compound, symmetry, functional, quadrupole coupling size (Ru) [MHz], highest NQR line (Ru) [MHz]
monoclinic Ru₂MgLa₆, "C2/m, monoclinic", DFT-r2SCAN, 225, 67.5